First-principles data

amorphous LaAlO3, reaction La-O + NH3 → La-NH2 + H-O of one molecule with one La-O bond, at one 2.33 Å bond picked as typical, with the attacked La bonded to 7 O, and the leaving O to 1 Al and 2 La at angles of 98° and 131° to the bond, in the product / r2SCAN+rVV10 (remark: a learned potential made the glass; other bonds change too) / net atomic charge on the attacked La (Bader) 2.13 e / QTAIM charge of the leaving O atom -1.46 e / Bader charge of the nitrogen from the molecule -1.51 e / net atomic charge of the transferred H from Bader analysis 0.62 e